First-principles data

formula & symmetry & theory & net magnetization [μB/atom] \\
\hline
Pt$_{3}$Ga & I4/mmm & r²SCAN & 0.00 \\
Na$_{3}$Mn$_{4}$P$_{4}$ & P4mm & r²SCAN & 0.00 \\